Computed values

## trigonal K1 Li1 Nb2 O4 in P-3m1
DFT (r2SCAN) results
mass density: 5.56 g/cc
energy relative to competing phases: 20 meV atom⁻¹
E<sub>coh</sub> per atom: 5.79 eV atom⁻¹